Simulation summary

Formula	Case	Functional	Remark	Result
germanium at the coincidence-lattice interface of molybdenum (110) with the (0001) face of β-phase Si3N4	one impurity atom per 1.05 nm², near-coincidence match of 15:2 surface cells, in-plane rotation 19.5°, misfit accommodated by straining Si3N4 3.6% and 1.5%	r²SCAN	this method missed its lab check; an idealized interface, with no sites tried inside the Si3N4; the fracture surfaces are metastable	Rice-Wang strengthening energy per solute atom (positive = strengthening, negative = embrittling), solute remaining on the Mo surface -0.81 eV; change in work of separation per unit area (solute on the Mo fracture surface) -0.12 J/m²
Al(C2H5)2Br adsorbed on Al-terminated D023-ZrAl3(110)	-	rev-vdW-DF2	some starts fell apart, so it may be short-lived	internal C-C bond length of the adsorbate 1.53 Å